Calculated properties

compound  space group  system  functional  remark  result  expt.
Pd4GeSe8  No. 166  neutral palladium-site vacancy (V_Pd) (site 2 of 2), 26-atom host supercell  DFT-PBEsol  -  density of states N(E) averaged over approximately EF ± 0.4 eV 0.470 states/eV per atom  -
Ti5Al2C3  R-3m  -  DFT-HSE06  -  density of states N(E) averaged over approximately EF ± 0.4 eV 0.253 states/eV per atom  -
SrMgAgSn2(100) surface  No. 119  13.8 Å thick layer  DFT-HSE06  -  theoretical Eg 0.00 eV  -
Mg4CuGa(001) surface  No. 15  7.2 Å thick layer  r2SCAN+SOC  -  density of states N(E) averaged over approximately EF ± 0.2 eV 0.395 states/eV per atom  -
Mg3Y3RhAgCu  No. 143  neutral magnesium-site vacancy (V_Mg), 27-atom host supercell  BLYP  -  density of states N(E) averaged over approximately EF ± 0.4 eV 0.769 states/eV per atom  -
SrCaCr2O8  I-4m2  (100) surface, 11.1 Å film  DFT-r2SCAN  -  theoretical Eg 2.68 eV  -
SrTaNO2  Pm  neutral O vacancy (site 2 of 6), 30-atom cell  DD-RSH-CAM  -  theoretical max. energy gap near EF 0.982 eV; theoretical HOMO-LUMO energy gap ΔEHL 0.969 eV; total spin magnetic moment of the cell 0.000 Bohr magnetons; largest atomic spin magnetic moment 0.000 Bohr magnetons  undoped SrTaNO2 (perovskite, I4/mcm): optical gap = 2.1 eV (powder, from absorption onset wavelength, diffuse reflectance)
KNaZn3O4  Cm  neutral O vacancy (next to 1 Na and 3 Zn), 27-atom cell, from the pure elements  DFT-PBEsol  -  E_f 3.77 eV  -
CaAu2Zn2Ga2  No. 166  -  PET-OMat-S (machine-learned potential)  -  B0 66 GPa  -
Zr2FeAl3  No. 166  -  DFT-PBEsol  -  density of states N(E) averaged over approximately EF ± 0.4 eV 0.949 states/eV per atom; spin polarisation near the Fermi level -8.08 %; largest atomic spin magnetic moment 1.753 Bohr magnetons  -
TiMo3Se8  No. 25  selenium-site phosphorus (P_Se) (site 3 of 4), on 1 of 16 sublattice sites  DFT-r2SCAN  -  density of states N(E) averaged over approximately EF ± 0.4 eV 0.426 states/eV per atom  -
Ca6Mg5Al  No. 12  neutral calcium-site vacancy (V_Ca) (next to 1 Al, 6 Ca and 7 Mg), 24-atom supercell, referenced to the pure elements  DFT-HSE06  doubtful: it includes the strain energy of another functional's geometry  E_f 0.94 eV  -
Hf3Pt2PdZnIn2  -  (010) slab, approximately 13 Å in thickness, {10-10}-oriented in the parent hexagonal frame, cadmium in place of the outermost indium  DFT-HSE06  -  density of states N(E) averaged over approximately EF ± 0.2 eV 0.566 states/eV per atom  -
BaAu3Bi3(0001) surface  No. 176  12.0 Å thick layer  WC  -  workfunction 3.49 eV  -
HfNi11P  C2/m  neutral Ni vacancy (next to 10 Ni), 26-atom cell, from the pure elements  DFT-r2SCAN  doubtful: the cells may be in different spin or electronic states, so their differences needn't come from the stated change  E_f 0.99 eV  -
Gd2S3-type Sc2O3(100) surface  -  8.4 Å thick layer  DFT (LDA)  -  conduction band minimum below the vacuum level 3.94 eV  -